Computed values

Within r²SCAN+rVV10, the etch step (*Si)2(*SiCl)SiCl + H2O(g) → (*Si)2SiCl(OH) + *SiHCl (H2O breaking the Si-Si dimer bond) on Si(100)(2×1) with two Cl atoms per dimer (one on each Si) (1.18 nm² surface cell) is found to have a Δμz per cell (TS − initial surface, z pointing out of the surface) of 0.20 e Å, a Hirshfeld partial charge on the reacting oxygen in the transition state of -0.15 e, a Hirshfeld partial charge on the reacting hydrogen in the transition state of 0.06 e and a change in outward dipole moment per cell from the initial surface to the adsorbed products of 0.16 e Å.